formula; space group; system; theory; remark; result
monoclinic Co4PdFe; Cm; -; MACE-MPA-0 (machine-learned potential); without LO-TO splitting; ω_max(Γ) 226 cm-1
monoclinic TiMoSe4; P2/m; -; MVS; -; electronic DOS in a window of about ±0.2 eV centered on the Fermi energy 0.584 states/eV per atom
hexagonal Ba4Pt2AuZn; P-6m2; (11-20) in-plane biaxial strain of +0.8%; DFT-r2SCAN; -; "electronic DOS in a window of about ±0.2 eV centered on the Fermi energy 0.684 states/eV per atom; strain energy 0.317 meV per atom; mean in-plane stress σ_∥ (positive = tensile) 0.188 GPa"
orthorhombic ZrTaNb6; Amm2; -; DFT-HSE06; -; heat of formation 0.1 eV atom⁻¹
TaMnAu6; C2/m; -; r²SCAN+rVV10; doubtful: it includes the strain energy of another functional's geometry; heat of formation -0.1 eV atom⁻¹
tetragonal Mg2Hg3Te5; I-4m2; -; DFT-r2SCAN; -; "ρ 6.147 g cm⁻³; ⟨d_NN⟩ 2.815 angstrom; a 4.642 angstrom; cell length c 32.31 angstrom; ⟨d⟩ from the Te site to its 4 NNs 2.828 angstrom"
tetragonal Zr2SiGeO8; I-4m2; -; DFT-PBEsol; -; "Voigt–Reuss–Hill shear modulus 92.11 GPa; VRH Young's modulus 241.4 GPa; elastic stiffness c11 377.2 GPa; elastic stiffness c12 76.14 GPa; elastic stiffness c13 145.6 GPa"
orthorhombic Sn3GeO8; Immm; (001) in-plane biaxial strain of -1.6%; DFT-r2SCAN; -; "threshold energy for strong absorption (10 per micrometer) 4.340 eV; reflectance at 589 nm 11.22 %; index of refraction at 589 nm 2.007; k (589 nm) 0.000; index of refraction at 193 nm 2.251; k (193 nm) 0.321"